Task: estimate the DFT-r2SCAN result for CoPd2GeSb7 in P1 (remark: doubtful: the cell and its end members may not have kept one structure).
Answer: excess enthalpy over a mechanical mixture of P-1 CoPd2Sb8 and P-1 CoPd2Ge8 -0.594 meV per atom